First-principles data

Task: estimate the r2SCAN result for the Cu-Hf-Ga compound Cu₂HfGa (Fm-3m).
Answer: mean net atomic charge of Cu from Bader analysis -0.67 e, mean net atomic charge of Hf from Bader analysis 1.51 e and mean net atomic charge of Ga from Bader analysis -0.17 e

Task: estimate the r2SCAN result for the La-Pt-In compound LaPt₄In (F-43m).
Answer: mean net atomic charge of La from Bader analysis 1.63 e, mean net atomic charge of Pt from Bader analysis -0.58 e and mean net atomic charge of In from Bader analysis 0.67 e

Task: estimate the r2SCAN result for SrRhPdSnSb (P4/nmm).
Answer: mean net atomic charge of Sr from Bader analysis 1.42 e, mean net atomic charge of Rh from Bader analysis -1.05 e, mean net atomic charge of Pd from Bader analysis -0.56 e, mean net atomic charge of Sn from Bader analysis 0.28 e and mean net atomic charge of Sb from Bader analysis -0.09 e

Task: estimate the r2SCAN result for YMn4Al8 (I4/mmm).
Answer: mean net atomic charge of Y from Bader analysis 1.57 e, mean net atomic charge of Mn from Bader analysis -1.19 e and mean net atomic charge of Al from Bader analysis 0.40 e

Task: estimate the r2SCAN result for the Zr-Au compound Zr₂Au (I4/mmm).
Answer: mean net atomic charge of Au from Bader analysis -1.54 e

Task: estimate the r2SCAN result for BaCuAmS₃ (barium copper americium sulfide) (Cmcm).
Answer: mean net atomic charge of Ba from Bader analysis 1.49 e, mean net atomic charge of Cu from Bader analysis 0.43 e, mean net atomic charge of Am from Bader analysis 1.69 e and mean net atomic charge of S from Bader analysis -1.21 e

Task: estimate the r2SCAN result for the Ca-Zr-Ti-Ir compound CaZrTiIr₂ (I-4m2).
Answer: mean net atomic charge of Ca from Bader analysis 1.41 e, mean net atomic charge of Zr from Bader analysis 1.48 e, mean net atomic charge of Ti from Bader analysis 1.35 e and mean net atomic charge of Ir from Bader analysis -2.12 e

Q: What does r2SCAN give for NaInSe₂ (sodium indium selenide) (R-3m)?
A: The mean net atomic charge of Na from Bader analysis is 0.86 e, the mean net atomic charge of In from Bader analysis is 1.28 e and the mean net atomic charge of Se from Bader analysis is -1.07 e.

Task: estimate the r2SCAN result for the Sc-Ir-Ga compound ScIr₂Ga₂ (P4/mbm).
Answer: mean net atomic charge of Sc from Bader analysis 1.50 e, mean net atomic charge of Ir from Bader analysis -1.29 e and mean net atomic charge of Ga from Bader analysis 0.55 e

Task: estimate the r²SCAN+U+rVV10 result for Mn(H₂PO₄)₂·4H₂O (P-1).
Answer: mean net atomic charge of Mn from Bader analysis 1.64 e, mean net atomic charge of H from Bader analysis 0.65 e, mean net atomic charge of P from Bader analysis 3.88 e and mean net atomic charge of O from Bader analysis -1.43 e

Q: What does r2SCAN give for the Eu-Al compound EuAl₄ (I4/mmm)?
A: The mean net atomic charge of Eu from Bader analysis is 1.23 e.

Task: estimate the r²SCAN+rVV10 result for La₅Au₂O₂ (lanthanum gold oxide) (Fmmm).
Answer: mean net atomic charge of La from Bader analysis 1.41 e, mean net atomic charge of Au from Bader analysis -2.09 e and mean net atomic charge of O from Bader analysis -1.44 e

Task: estimate the r2SCAN result for LiTh2Si2 (P4/mbm).
Answer: mean net atomic charge of Li from Bader analysis 0.85 e, mean net atomic charge of Th from Bader analysis 1.16 e and mean net atomic charge of Si from Bader analysis -1.59 e

Q: What does r²SCAN+U give for YbV(AsO₄)₂ (C2/m)?
A: The mean net atomic charge of Yb from Bader analysis is 2.17 e, the mean net atomic charge of V from Bader analysis is 2.09 e, the mean net atomic charge of As from Bader analysis is 2.85 e and the mean net atomic charge of O from Bader analysis is -1.24 e.

Q: What does r2SCAN give for the Y-Cu compound YCu₁₂ (I4/mmm)?
A: The mean net atomic charge of Y from Bader analysis is 1.78 e and the mean net atomic charge of Cu from Bader analysis is -0.15 e.

Q: What does r2SCAN give for YNb₂Si₂ (yttrium niobium silicide) (I4/mmm)?
A: The mean net atomic charge of Y from Bader analysis is 1.70 e, the mean net atomic charge of Nb from Bader analysis is 0.53 e and the mean net atomic charge of Si from Bader analysis is -1.38 e.